Computed values

r²SCAN predicts that HfTa2Ga4 (space group I4/mmm) has a computed SOC-corrected band gap of 0.00 eV.